PBEsol ΔSCF on r2SCAN geometries gives a W atom (bonded to 1 H at 1.85 Å, 2 O at 2.14 to 2.18 Å and 6 W at 2.70 to 3.29 Å; bonded to the added H; in the electrode's outer plane) at interstitial H (1.2 Å outside the electrode's outer plane) in a stack of W(110)/a-HfO2/W(110) MIM structure with 6.2 added oxygen atoms per nm² (remark: atoms' shifts narrowly missed their lab check; one small model of the interface; the stack has a lower, rebuilt form) a XPS binding-energy shift of W 4f from the same atom's defect-free value of 0.09 eV, a W 4f ΔBE, initial-state part (with defect minus without, same atom) of 0.04 eV and a final-state relaxation contribution to the W 4f BE shift vs. the same atom with no defect of 0.05 eV.
r2SCAN ΔSCF predicts that N on Se's site next to Re on W's site in 2H-WSe2 (P63/mmc) (2H polytype, at the measured lattice, charge 0, atom: W with 1 N at 2.02 Å and 5 Se at 2.54 to 2.55 Å, 2.0 Å from the defect) (remark: such values missed their lab check, which had only other elements) has an E_B(W 4f) − E_B(W 4f, perfect crystal) of 0.18 eV, an initial-state contribution to the W 4f core-level shift relative to the perfect crystal of 0.14 eV and a final-state contribution to the W 4f core-level shift relative to the perfect crystal of 0.04 eV.